Computed values

r²SCAN predicts that tetragonal C2CaRhRu (I-4m2) has a G of 43.7 GPa, a tensile modulus of 117 GPa, a Poisson ratio of 0.34, a D_calc of 6.34 g/cm3, a bulk modulus −V(∂P/∂V) of 112 GPa and a universal anisotropy of 19.